Computed values

| Formula | Space group | Theory | Volume [Å³/atom] |
|---|---|---|---|
| Sn₂S₂SeTe | No. 6 | r2SCAN+D3(BJ) | 26.2 |